DFT results

| Formula | Space group | Case | Method | Remark | Result |
|---|---|---|---|---|---|
| monoclinic tricalcium divanadate | #12 | substitutional K impurity at the Ca site (site 1 of 2), with 8.33% potassium | r²SCAN | doubtful | total magnetization of the cell 1.001 μ_B |
| Y3GeTe2 | Immm | (100) surface, 6.3 Å film | SOGGA | - | work function 3.33 eV |
| orthorhombic MnGaB | #65 | - | PBEsol | - | volume 10.7 A^3/atom |
| InSb2Te2Se2 | P2/m | - | MS1 | doubtful: it includes the strain energy of another functional's geometry | excess enthalpy over a mechanical mixture of R-3m InSb₂Te₄ and R-3m InSb₂Se₄ 11.38 meV/atom |
| Hf5ZrN5 | C2/m | neutral Hf vacancy (site 3 of 3), 33-atom cell, from the pure elements | optPBE-vdW | doubtful: it includes the strain energy of another functional's geometry | formation energy E_f 2.69 eV |
| triclinic Ti₂Cu₂Al₁₁Ga | #1 | short dopant–dopant distance | CHGNet 0.3.0 (machine-learned potential) | doubtful: the cells may differ in a second way, such as a distortion that only some of them made, so their differences needn't come from the stated change | pairwise interaction energy ΔE_int (positive = repulsive) -0.025 eV |
| rhombohedral Ca₂AsI | #166 | neutral I self-interstitial, pure-element reservoirs, 28-atom supercell | SevenNet-l3i5 (machine-learned potential) | - | formation energy E_f 0.67 eV |
| Mg5ZnO6 | P4/mmm | Au substituting for Zn, 1 in 4 | HSE06 | - | calculated energy gap between occupied and unoccupied states 0.000 eV |